DFT results

- amorphous oxide of In and Zn in the atomic ratio 2:1, O atom (bonded to 3 In and 1 Zn; 3.04 Å from the defect) at an O vacancy holding one H (charge +1; as H on metal; the missing O was bonded to 3 In and 1 Zn; nearest metals In at 2.3 Å, In at 2.4 Å, In at 2.4 Å, Zn at 2.7 Å and In at 2.9 Å): LAK on r²SCAN geometries (remark: such values missed their lab check; a learned potential made the glass; the structure isn't a minimum in HSE06; includes a lasting rearrangement of the glass) NQCC C_Q for ¹⁷O -1.08 MHz
- amorphous In-Ga-Zn oxide (In:Ga:Zn = 3:1:1), O atom (bonded to 2 In and 1 Zn; 2.79 Å from the defect) at an O vacancy (charge +2; the missing O was bonded to 3 In and 1 Zn; nearest metals In at 2.5 Å, In at 2.6 Å, Zn at 2.7 Å, In at 2.9 Å and In at 3.4 Å): LAK on r²SCAN geometries (remark: such values missed their lab check; a learned potential made the glass) NQCC C_Q for ¹⁷O 2.62 MHz
- amorphous In-Ga-Zn oxide (In:Ga:Zn = 2:1:3), O atom (bonded to 3 In and 1 Zn; 4.00 Å from the defect) at interstitial H (charge +1; as a hydroxyl; nearest metals In at 2.5 Å, In at 2.6 Å, Ga at 2.6 Å, Zn at 2.7 Å and In at 2.7 Å): r²SCAN (remark: such values missed their lab check; a learned potential made the glass) NQCC C_Q for ¹⁷O 2.32 MHz, asymmetry parameter η of the electric field gradient tensor 0.74
- amorphous Ga-Zn oxide (Ga:Zn = 2:1), O atom (bonded to 3 Ga at 1.82 to 2.19 Å), defect-free, quenched sample 4: r²SCAN with semicore states (remark: such values missed their lab check; a learned potential made the glass) NQCC C_Q for ¹⁷O 5.62 MHz
- amorphous oxide with a metal composition of In:Ga:Zn = 4:1:1, O atom (bonded to 3 In and 1 Zn; 3.84 Å from the defect) at an O vacancy holding one H (charge +1; as H on metal; the missing O was bonded to 3 In; nearest metals In at 2.1 Å, In at 2.2 Å, In at 2.9 Å, In at 3.7 Å and In at 3.7 Å): HSE06 on r²SCAN geometries (remark: such values missed their lab check; a learned potential made the glass) NQCC C_Q for ¹⁷O -1.48 MHz
- amorphous In-Ga oxide (In:Ga = 2:1), O atom (bonded to 2 In and 1 Ga; 2.80 Å from the defect) at an O vacancy holding one H (charge +1; as H on metal; the missing O was bonded to 2 In and 1 Ga; nearest metals Ga at 1.9 Å, In at 2.3 Å, In at 2.6 Å, In at 3.2 Å and In at 3.4 Å): HSE06 on r²SCAN geometries (remark: such values missed their lab check; a learned potential made the glass) NQCC C_Q for ¹⁷O 6.71 MHz
- amorphous oxide with a metal composition of In:Ga:Zn = 2:1:1, O atom (bonded to 3 In and 1 Ga at 1.98 to 2.32 Å), defect-free, quenched sample 8: r²SCAN with semicore states (remark: such values missed their lab check; a learned potential made the glass) NQCC C_Q for ¹⁷O 2.00 MHz
- amorphous In-Ga-Zn oxide (In:Ga:Zn = 2:3:1), O atom (neighbours Ga at 1.84 Å (which has 4 O), Ga at 1.85 Å (4 O), In at 2.25 Å (6 O); 2.57 Å from the defect) at interstitial H (charge -1; as H on metal; nearest metals Ga at 1.5 Å, Ga at 2.4 Å, Ga at 2.8 Å, Ga at 3.1 Å and Ga at 3.3 Å): LAK on r²SCAN geometries (remark: such values missed their lab check; a learned potential made the glass; usually not the lowest form at this charge; includes a lasting rearrangement of the glass) NQCC C_Q for ¹⁷O 4.36 MHz, asymmetry parameter η of the electric field gradient tensor 0.56